Computed values

Task: estimate the r2SCAN+U result for YFeTeO$_6$ [P$\bar{3}$1c, #163].
Answer: theoretical band gap 2.81 eV

Q: What does r2SCAN meta-GGA give for CaGaF$_5$ [C2/c, #15] (absolute temperature 300 K)?
A: The Λ$_{median}$ of heat-carrying phonons is 3.0 nm, the median v$_g$ (heat carriers) is 2.8 km s⁻¹ and the median τ of heat-carrying phonons is 1.2 ps.

Task: estimate the r2SCAN+rVV10 result for CsNdCdTe3 [Cmcm].
Answer: phonon free energy F$_{ph}$(50 K) 14 meV atom⁻¹, phonon free energy F$_{ph}$(100 K) 5 meV atom⁻¹, phonon free energy F$_{ph}$(200 K) -29 meV atom⁻¹, phonon free energy F$_{ph}$(298 K) -75 meV atom⁻¹, phonon free energy F$_{ph}$(600 K) -260 meV atom⁻¹ and phonon free energy F$_{ph}$(1000 K) -566 meV atom⁻¹

Q: What does HSE06 + spin-orbit coupling give for BaCaAs2 [P-6m2]?
A: The S (undoped, 300 K) is -409 μV K⁻¹, the S (undoped, 600 K) is -249 μV K⁻¹ and the S (undoped, 900 K) is -200 μV K⁻¹.

Q: What does r2SCAN meta-GGA give for BZT (barium zinc tantalate)?
A: The root mean square atomic displacement (Ba, ∥ c, 298 K) is 0.077 Å, the root mean square atomic displacement (Ba, ⊥ c, 298 K) is 0.077 Å, the root mean square atomic displacement (Zn, ∥ c, 298 K) is 0.080 Å, the root mean square atomic displacement (Zn, ⊥ c, 298 K) is 0.079 Å, the root mean square atomic displacement (Ta, ∥ c, 298 K) is 0.053 Å and the root mean square atomic displacement (Ta, ⊥ c, 298 K) is 0.056 Å.

Task: estimate the r2SCAN meta-GGA result for ZnAl$_2$Se$_3$S [P1, #1] (absolute temperature 600 K).
Answer: κ$_L$ along a in a single 100 nm grain 2.6 W/mK, intragranular κ$_{lat}$ along the b axis (grain size 100 nm) 2.6 W/mK and lattice thermal conductivity along the c axis within a single 100 nm grain 3.0 W/mK

Q: What does r2SCAN meta-GGA give for silver(I,III) oxide [P2$_1$/c, #14] (remark: may be too low, without LO-TO splitting)?
A: The maximum phonon frequency is 553 cm⁻¹.

Q: What does r2SCAN meta-GGA give for Mg2Sn3O8 [C2/m]?
A: The high-frequency relative permittivity is 3.43, the ionic dielectric constant is 5.56, the index of refraction is 1.85, the Δn is 0.158, the normal-incidence reflectance below the band gap is 0.089 and the high-frequency polarizability α$_∞$ is 17.3 Å³ per formula unit.